First-principles data

Compound & Space group & Method & Result \\
\hline
CuPSe2 & Pnma, orthorhombic & DFT-r2SCAN & average net Bader charge per Cu atom 0.47 e; average net Bader charge per P atom 0.28 e; average net Bader charge per Se atom -0.37 e \\
Sc6RuIn5 & Cmmm & DFT-r2SCAN & average net Bader charge per Sc atom 1.39 e; average net Bader charge per Ru atom -2.14 e; average net Bader charge per In atom -1.25 e \\
Ga2La2Ni4Y & C2/m, monoclinic & DFT-r2SCAN & average net Bader charge per La atom 1.18 e; average net Bader charge per Y atom 1.66 e; average net Bader charge per Ni atom -0.83 e; average net Bader charge per Ga atom -0.36 e \\
Na2FeRuO6 & P21/c & r²SCAN+U & average net Bader charge per Na atom 0.89 e; average net Bader charge per Fe atom 1.95 e; average net Bader charge per Ru atom 2.39 e; average net Bader charge per O atom -1.02 e \\
InMg5Pt6 & Immm, orthorhombic & DFT-r2SCAN & average net Bader charge per Mg atom 1.63 e; average net Bader charge per Pt atom -1.48 e; average net Bader charge per In atom 0.75 e \\
MnNa5O4 & Pmn2_1, orthorhombic & r²SCAN+U & average net Bader charge per Na atom 0.84 e; average net Bader charge per Mn atom 1.59 e; average net Bader charge per O atom -1.45 e \\
NiS2 & R-3m, rhombohedral & r²SCAN+rVV10 & average net Bader charge per Ni atom 0.74 e; average net Bader charge per S atom -0.37 e \\
BiGaPd6 & P4/mmm, tetragonal & DFT-r2SCAN & average net Bader charge per Pd atom -0.23 e; average net Bader charge per Ga atom 0.68 e; average net Bader charge per Bi atom 0.73 e \\